Calculated properties

- pristine am-InGaZnO4 surface, surface In atom (bonded to 3 O, and to O of the adsorbate; 1.5 Å below the adsorbate-free surface's top heavy atom) beside reacted H2O (split into OH (on Ga and In) and H (on O)), coverage 0.86 per nm²: PBEsol ΔSCF on r²SCAN+rVV10 geometries (remark: its lab check passed, but had no case like this; one small patch, and a learned potential made the glass; its calibration, in a metal, may not carry over; other products may be lower) In 3d5/2 core-electron binding energy (CEBE) from the adsorbate-free substrate's vacuum level on a scale anchored to one measured line 450.98 eV
- fluorinated bixbyite In2O3(111), with 3.4 bridging F per nm²: HSE06 ΔSCF on r²SCAN+rVV10 geometries (remark: its lab check passed, but had no case like this; its calibration, in a metal, may not carry over) interior In 3d5/2 BE (depth ≈ 4 Å, vs. E_vac, one-point calibration to experiment) 449.83 eV
- bare, unpassivated NiSi(010) (space group No. 62, Pnma setting, b shortest), In atom (bonded to Ni of the surface) of reacted InCl3 (split into In (on Ni) and 3 × Cl (on Si)), coverage 0.89 per nm²: PBEsol ΔSCF on r²SCAN+rVV10 geometries (remark: its lab check passed, but had no case like this; the thin slab distorts; the surface is metastable, as it has a lower form; its calibration, in a metal, may not carry over; other products may be lower) binding energy E_b of the indium 3d5/2 level with respect to the Fermi energy after calibration to one experimental line 444.33 eV
- Mo(110) with one threefold-site O atom per two top-layer Mo atoms (2×1 periodicity), In atom (bonded to 3 C, and to O of the surface) of intact adsorbed InMe3, coverage 0.89 per nm²: PBEsol ΔSCF on r²SCAN+rVV10 geometries (remark: its lab check passed, but had no case like this; its calibration, in a metal, may not carry over; at best metastable, as a reacted form is lower) binding energy E_b of the indium 3d5/2 level with respect to the Fermi energy after calibration to one experimental line 443.53 eV
- hydroxylated (001) face of anatase-phase TiO2 bearing 4.7 terminal OH groups per square nanometer, In atom (in C2H6In; bonded to 2 C, and to 2 O of the surface) of the adsorbed product of the step O-H* + InMe3 → O-InMe2* + CH4, coverage 0.78 per nm²: r²SCAN ΔSCF on r²SCAN+rVV10 geometries (remark: its lab check passed, but had no case like this; the real surface's full reconstruction is left out; its calibration, in a metal, may not carry over; the product may have lower forms) In 3d5/2 core-electron binding energy (CEBE) from the adsorbate-free substrate's vacuum level on a scale anchored to one measured line 450.00 eV
- bare Co(0001) slab, In atom (in CH3In; bonded to C, and to 3 Co of the surface) of reacted InMe3 (split into CH3In (on Co) and 2 × CH3 (on Co)), coverage 1.19 per nm²: r²SCAN ΔSCF on r²SCAN+rVV10 geometries (remark: its lab check passed, but had no case like this; its calibration, in a metal, may not carry over; other products may be lower) binding energy E_b of the indium 3d5/2 level with respect to the Fermi energy after calibration to one experimental line 443.98 eV
- α-cristobalite SiO2(101) with 4.9 single silanols per nm², In atom (in C2H8HfInO3; bonded to 2 C and 2 O) of the adsorbed product of the step Hf-O-H* + InMe3 → Hf-O-InMe2* + CH4 (earlier: HfCl4 binds at O-H and loses Cl as HCl, then H2O replaces the grafted group's Cl with OH, releasing HCl (three times)), coverage 0.61 per nm²: r²SCAN ΔSCF on r²SCAN+rVV10 geometries (remark: its lab check passed, but had no case like this; its calibration, in a metal, may not carry over; the product may have lower forms) In 3d5/2 core-electron binding energy (CEBE) from the adsorbate-free substrate's vacuum level on a scale anchored to one measured line 450.55 eV
- bare Cu(111) slab, In atom (bonded to 3 C, and to 3 Cu of the surface) of intact adsorbed InMe3, coverage 1.14 per nm²: r²SCAN ΔSCF on r²SCAN+rVV10 geometries (remark: its lab check passed, but had no case like this; its calibration, in a metal, may not carry over; at best metastable, as a reacted form is lower) binding energy E_b of the indium 3d5/2 level with respect to the Fermi energy after calibration to one experimental line 443.03 eV
- Ru(0001)-(2×2) with 0.25 ML of O in hcp sites, In atom (in CH3In; bonded to C, and to 3 Ru of the surface) of reacted InMe3 (split into CH3In (on Ru) and 2 × CH3 (on Ru)), coverage 0.99 per nm²: PBEsol ΔSCF on r²SCAN+rVV10 geometries (remark: its lab check passed, but had no case like this; its calibration, in a metal, may not carry over; other products may be lower) binding energy E_b of the indium 3d5/2 level with respect to the Fermi energy after calibration to one experimental line 444.00 eV
- hydroxylated α-Al2O3(0001) (15.3 bridging OH/nm²), In atom (bonded to 3 C, and to O of the surface) of intact adsorbed InMe3, coverage 0.73 per nm²: HSE06 ΔSCF on r²SCAN+rVV10 geometries (remark: its lab check passed, but had no case like this; its calibration, in a metal, may not carry over) In 3d5/2 core-electron binding energy (CEBE) from the adsorbate-free substrate's vacuum level on a scale anchored to one measured line 448.45 eV
- bare, unpassivated (110) InP, surface In atom (bonded to 3 P, and to O of the adsorbate; 0.5 Å below the adsorbate-free surface's top heavy atom) beside intact adsorbed acetic acid, coverage 0.68 per nm²: r²SCAN ΔSCF on r²SCAN+rVV10 geometries (remark: its lab check passed, but had no case like this; its calibration, in a metal, may not carry over) In 3d5/2 core-electron binding energy (CEBE) from the adsorbate-free substrate's vacuum level on a scale anchored to one measured line 449.32 eV
- gaseous tris(dimethylamido)indium (In(NMe2)3), In atom (bonded to 3 N), isolated molecule: PBEsol ΔSCF on r²SCAN+rVV10 geometries (remark: its lab check passed, but lacked some of these elements; its calibration, in a metal, may not carry over) In 3d5/2 ionization potential (IP, relative to vacuum, aligned to one experimental line) 450.07 eV
- Si(100)-(2×1), with one H on each dimer atom, In atom (in Cl3In; bonded to 3 Cl, and to Si of the surface) of reacted InCl3 (inserted into a surface Si-Si bond), coverage 0.85 per nm²: PBEsol ΔSCF on r²SCAN+rVV10 geometries (remark: its lab check passed, but had no case like this; its calibration, in a metal, may not carry over; other products may be lower) In 3d5/2 core-electron binding energy (CEBE) from the adsorbate-free substrate's vacuum level on a scale anchored to one measured line 449.48 eV
- bare, unpassivated (10-10) AlN, In atom (bonded to 3 C, and to 2 N and Al of the surface) of intact adsorbed InMe3, coverage 1.08 per nm²: HSE06 ΔSCF on r²SCAN+rVV10 geometries (remark: its lab check passed, but had no case like this; partly dissociated, with a bond stretched by over 18%; its calibration, in a metal, may not carry over; at best metastable, as a reacted form is lower) In 3d5/2 core-electron binding energy (CEBE) from the adsorbate-free substrate's vacuum level on a scale anchored to one measured line 450.03 eV
- gaseous indium tribromide (InBr3), In atom (bonded to 3 Br), isolated molecule: r²SCAN ΔSCF on r²SCAN+rVV10 geometries (remark: its lab check passed, but lacked some of these elements; its calibration, in a metal, may not carry over) In 3d5/2 ionization potential (IP, relative to vacuum, aligned to one experimental line) 452.93 eV
- β-Si3N4(0001) with 6.0 NH2 and 6.0 NH per nm², In atom (in C2H6In; bonded to 2 C, and to 2 N of the surface) of the adsorbed product of the step N-H* + InMe3 → N-InMe2* + CH4, coverage 0.67 per nm²: HSE06 ΔSCF on r²SCAN+rVV10 geometries (remark: its lab check passed, but had no case like this; its calibration, in a metal, may not carry over; the product may have lower forms) In 3d5/2 core-electron binding energy (CEBE) from the adsorbate-free substrate's vacuum level on a scale anchored to one measured line 447.73 eV